{"compound": "Zr3RhPd2Al3", "space_group": "P-62m, No. 189", "system": "(10-10) surface plane, 6.2 Å slab", "method": "BEEF-vdW", "E_vac − EF [eV]": 3.74}
{"compound": "HfSbTe4", "space_group": "C2/m, No. 12", "system": "2D sheet, 2 monolayers", "method": "rVV10", "energy of cleavage [J/m²]": 0.45}
{"compound": "NbPd14Ag", "space_group": "P4/mmm", "method": "r²SCAN+SOC", "near-Fermi-level density of states (DOS, window half-width ≈ 0.4 eV) [states/eV per atom]": 1.009}
{"compound": "Sr3Ag9Zn2", "space_group": "Immm, No. 71", "method": "LDA", "near-Fermi-level density of states (DOS, window half-width ≈ 0.4 eV) [states/eV per atom]": 0.381}
{"compound": "Ti7C2N5", "space_group": "R-3m, No. 166", "system": "point defect O_N (site 2 of 3), 20% O doping", "method": "PBEsol+U", "near-Fermi-level density of states (DOS, window half-width ≈ 0.4 eV) [states/eV per atom]": 0.418}
{"compound": "HgIn4As4Se", "space_group": "R3m, No. 160", "system": "(11-20) surface plane, 4.3 Å slab", "method": "PBEsol", "EA [eV]": 3.67}
{"compound": "Zn2In2S5", "space_group": "R3m, No. 160", "method": "BEEF-vdW", "calculated E_LUMO − E_HOMO [eV]": 0.147}
{"compound": "InGa2AlAs4", "space_group": "I-42m, No. 121", "system": "point defect Li_i^{0}, 32 atoms per supercell, pure elements as reference", "method": "r2SCAN", "energy of formation [eV]": 0.29}
{"compound": "Ta3Cu", "space_group": "Pm-3n, No. 223", "system": "point defect Nb_Ta, 1-in-24 replacement", "method": "r2SCAN", "lattice parameter a [Å]": 5.099, "⟨d⟩ from the doped site to its 14 NNs [Å]": 2.967, "relative variation of the volume per atom [%]": 0.006}
{"compound": "Y2Ni4CuAs3", "space_group": "P-4m2, No. 115", "system": "point defect Ni_As^{0} (5-fold site), supercell of 30 atoms", "method": "HSE06", "remark": "doubtful: the average over energy may be far from the value at the Fermi level itself, and can even change the other way", "near-Fermi-level density of states (DOS, window half-width ≈ 0.4 eV) [states/eV per atom]": 0.377}
{"compound": "RbRuF6", "space_group": "R-3m", "system": "(11-20) surface, 3.9 Å film", "method": "r2SCAN", "calculated E_gap [eV]": 2.15}
{"compound": "RbCrCl3", "space_group": "C2/c", "system": "(110) surface, 12.0 Å film", "method": "HSE06", "remark": "not the ground state", "surface energy σ [J/m²]": 0.09}
{"compound": "La2Pd3CuAl4", "space_group": "P-4m2, No. 115", "system": "point defect Ni_Cu, 1-in-4 replacement", "method": "HSE06", "ΔE_sub [eV]": -0.32}
{"compound": "ThP2S6", "space_group": "P42/m", "system": "(100) surface, 13.9 Å film", "method": "r²SCAN+SOC", "calculated E_gap [eV]": 0.00}
{"compound": "Ta3B2", "space_group": "P4/mbm, No. 127", "system": "(101) surface plane, 5.8 Å slab", "method": "HSE06", "near-Fermi-level density of states (DOS, window half-width ≈ 0.2 eV) [states/eV per atom]": 0.361}
{"compound": "Co3Pt2Al", "space_group": "P4/mmm, No. 123", "system": "(101) surface plane, 10.4 Å slab", "method": "BLYP", "E_vac − EF [eV]": 4.14}